Computed values

amorphous mixed oxide of indium, gallium and zinc in the atomic proportions 1:1:2, O atom (bonded to 1 In and 3 Zn; 3.74 Å from the defect) at interstitial H (charge +1; as a hydroxyl; nearest metals Zn at 2.3 Å, Zn at 2.5 Å, Ga at 2.5 Å, In at 2.9 Å and Ga at 3.0 Å) | r²SCAN (remark: not checked against measurements; a learned potential made the glass; without the cell's charged background, about 0.2 eV higher per unit of positive charge; with the core hole its sign may differ) | initial-state O 1s binding energy relative to the average for oxygen in the defect-free film 0.51 eV | initial-state O 1s core-level shift (CLS) from the same atom's binding energy in the pristine structure 0.50 eV
low-density non-crystalline InGaZnO4 (mass density 5.24 g/cm³), O atom (bonded to 1 Ga and 2 Zn; 3.40 Å from the defect) at interstitial H (charge -1; as H on metal; nearest metals Zn at 1.7 Å, Zn at 1.8 Å, Ga at 3.3 Å, In at 3.5 Å and In at 3.6 Å) | r²SCAN (remark: not checked against measurements; a learned potential made the glass; usually not the lowest form at this charge; includes a lasting rearrangement of the glass; without the cell's charged background, about 0.2 eV higher per unit of positive charge; with the core hole its sign may differ) | initial-state O 1s binding energy relative to the average for oxygen in the defect-free film -0.20 eV | initial-state O 1s core-level shift (CLS) from the same atom's binding energy in the pristine structure -0.31 eV
amorphous mixed oxide of indium, gallium and zinc in the atomic proportions 2:2:1, O atom (neighbours Ga at 1.95 Å (which has 5 O), Zn at 2.09 Å (5 O), In at 2.11 Å (5 O), In at 2.15 Å (6 O)), no defects, quench #6 | r²SCAN (remark: not checked against measurements; a learned potential made the glass) | initial-state O 1s binding energy relative to the average for oxygen in the defect-free film -0.11 eV
am-Ga2O3, O atom (bonded to 3 Ga; 3.18 Å from the defect) at an O vacancy holding one H (charge -1; as H on metal; the missing O was bonded to 3 Ga; nearest metals Ga at 1.3 Å, Ga at 1.6 Å, Ga at 2.6 Å, Ga at 3.5 Å and Ga at 3.5 Å) | r²SCAN (remark: not checked against measurements; a learned potential made the glass; metals trap two of the electrons, and in HSE06 such forms are almost never as stable as charge +1; without the cell's charged background, about 0.2 eV higher per unit of positive charge; with the core hole its sign may differ) | initial-state O 1s binding energy relative to the average for oxygen in the defect-free film -0.33 eV | initial-state O 1s core-level shift (CLS) from the same atom's binding energy in the pristine structure -0.20 eV
amorphous mixed oxide of indium, gallium and zinc in the atomic proportions 2:3:1, O atom (neighbours Ga at 1.87 Å (which has 3 O), Ga at 1.90 Å (5 O), Ga at 1.96 Å (5 O); 3.82 Å from the defect) at an O vacancy holding one H (charge -1; as H on metal; the missing O was bonded to 1 In and 2 Ga; nearest metals Ga at 2.0 Å, In at 2.1 Å, Ga at 2.2 Å, Ga at 2.6 Å and Ga at 3.4 Å) | r²SCAN (remark: not checked against measurements; a learned potential made the glass; it may ionize in a larger cell; metals trap two of the electrons, and in HSE06 such forms are almost never as stable as charge +1; without the cell's charged background, about 0.2 eV higher per unit of positive charge; with the core hole its sign may differ) | initial-state O 1s binding energy relative to the average for oxygen in the defect-free film -0.48 eV | initial-state O 1s core-level shift (CLS) from the same atom's binding energy in the pristine structure 0.36 eV
amorphous mixed oxide of indium, gallium and zinc in the atomic proportions 2:1:2, O atom (bonded to 4 Zn; to 3 Zn without the defect; 3.45 Å from the defect) at an O vacancy (charge 0; the missing O was bonded to 2 In and 2 Zn; nearest metals In at 2.0 Å, In at 2.2 Å, Zn at 2.6 Å, Zn at 3.1 Å and In at 3.7 Å) | r²SCAN (remark: not checked against measurements; a learned potential made the glass; it may ionize in a larger cell; with the core hole its sign may differ) | initial-state O 1s binding energy relative to the average for oxygen in the defect-free film -0.15 eV | initial-state O 1s core-level shift (CLS) from the same atom's binding energy in the pristine structure -0.25 eV
amorphous In-Ga oxide (In:Ga = 3:1), O atom (bonded to 3 In; to 4 In without the defect; 3.28 Å from the defect) at an O vacancy (charge +2; the missing O was bonded to 4 In; nearest metals In at 2.0 Å, In at 2.2 Å, In at 2.3 Å, In at 3.0 Å and Ga at 3.2 Å) | r²SCAN (remark: not checked against measurements; a learned potential made the glass; without the cell's charged background, about 0.2 eV higher per unit of positive charge; with the core hole its sign may differ) | initial-state O 1s binding energy relative to the average for oxygen in the defect-free film 0.09 eV | initial-state O 1s core-level shift (CLS) from the same atom's binding energy in the pristine structure -0.10 eV
amorphous Ga-Zn oxide (Ga:Zn = 5:1), O atom (bonded to 2 Ga and 1 Zn; 3.09 Å from the defect) at an O vacancy holding one H (charge +1; as H on metal; the missing O was bonded to 3 Ga; nearest metals Ga at 1.8 Å, Ga at 2.0 Å, Ga at 2.0 Å, Zn at 3.2 Å and Ga at 3.4 Å) | r²SCAN (remark: not checked against measurements; a learned potential made the glass; includes a lasting rearrangement of the glass; without the cell's charged background, about 0.2 eV higher per unit of positive charge; with the core hole its sign may differ) | initial-state O 1s binding energy relative to the average for oxygen in the defect-free film -0.60 eV | initial-state O 1s core-level shift (CLS) from the same atom's binding energy in the pristine structure -0.42 eV